With rVV10, we obtain for a (110)-oriented surface of Li-Mg-In compound Li₂MgIn in Fm3̄m, no. 225 (slab thickness = 14.1 Å) a computed band gap Eg of 0.00 eV.

Calculations on zirconium niobium carbide (ZrNb₂C₃) in Immm, no. 71 with optB88-vdW yield a computed band gap Eg of 0.00 eV.

With PBEsol+D3(BJ), we obtain for rubidium cadmium phosphide (Rb₄CdP₂) in R3̄m, no. 166 a computed band gap Eg of 0.77 eV.

Calculations on strontium telluride (SrTe₂) in C2/c, no. 15 with HSE06 yield a computed band gap Eg of 0.74 eV.

With LDA, we obtain for a (001)-oriented surface of Ta-Nb-Mo compound Ta₅NbMo₆ in Immm, no. 71 (slab thickness = 20.3 Å) a computed band gap Eg of 0.00 eV.

Calculations on a (110)-oriented surface of Ta-Rh compound Ta₈Rh in I4/mmm, no. 139 (slab thickness = 13.6 Å) with HSEsol yield a computed band gap Eg of 0.00 eV.

Calculations on a (100)-oriented surface of ordered Rb₀.₅Li₀.₅Br in Immm, no. 71 (slab thickness = 10.7 Å) with HSE12s yield a computed band gap Eg of 5.08 eV.

Calculations on a (101̄0)-oriented surface of Ti-Ni-Cu compound Ti₂Ni₃Cu₃ in R32, no. 155 (slab thickness = 7.8 Å) with HISS yield a computed band gap Eg of 0.00 eV.

Calculations on a (010)-oriented surface of ordered W₀.₅Mo₀.₅ in Amm2, no. 38 (slab thickness = 8.9 Å) with PBEsol yield a computed band gap Eg of 0.00 eV.

Calculations on the (010) surface of Hf6CoPd2 in Amm2 (13.7 Å film) with PBEsol yield a computed band gap Eg of 0.00 eV.

With PBEsol, we obtain for a (112̄0)-oriented surface of AlBNP in P3m1, no. 156 (slab thickness = 7.9 Å) a computed band gap Eg of 1.70 eV.

Calculations on the (001) surface of alpha-cristobalite BeF2 in P41212 (9.9 Å film) with GW (G0W0@r2SCAN) (remark: doubtful) yield a computed band gap Eg of 12.36 eV.

With HSE06, we obtain for a (101)-oriented surface of Ta-Sn compound TaSn₂ in I4/mcm, no. 140 (slab thickness = 4.3 Å) a computed band gap Eg of 0.00 eV.

Calculations on SnAl₂I₄Br₂ in P1, no. 1 with GW (G0W0@PBEsol) yield a computed band gap Eg of 3.54 eV.

With HSE06, we obtain for a (112̄0)-oriented surface of hafnium vanadium carbide (HfV₃C₄) in R3̄m, no. 166 (slab thickness = 4.5 Å) a computed band gap Eg of 0.00 eV.

With HSE06, we obtain for a (101)-oriented surface of titanium gallium antimonide (Ti₅GaSb₂) in I4/mcm, no. 140 (slab thickness = 4.6 Å) a computed band gap Eg of 0.00 eV.